[PBEsol] bct Sn (No. 139): density = 7.537 g/cm³, mean distance to the nearest neighbour = 3.255 Å, mean distance from the Sn site to its 8 nearest neighbours = 3.255 Å [observed: Sn (white, I41/amd): density 7.265 g/cm³]
[r²SCAN] ordered Ta0.5Nb0.5MoP2 (No. 25): density = 8.083 g/cm³, mean distance to the nearest neighbour = 2.486 Å, lattice constant a = 3.243 Å, lattice constant b = 3.279 Å, lattice constant c = 11.39 Å, mean distance from the Nb site to its 6 nearest neighbours = 2.513 Å
[PBE+D3(BJ)] Bi2Sb2SeTe5 (Cm): density = 7.193 g/cm³, mean distance to the nearest neighbour = 2.996 Å, lattice constant a = 20.12 Å, lattice constant b = 4.287 Å, lattice constant c = 7.432 Å, β of the conventional cell = 96.80 °
[PBE] Hf3GeO8 (No. 8): density = 7.398 g/cm³, mean distance to the nearest neighbour = 1.948 Å, lattice constant a = 12.88 Å, lattice constant b = 3.909 Å, lattice constant c = 6.875 Å, β of the conventional cell = 107.3 °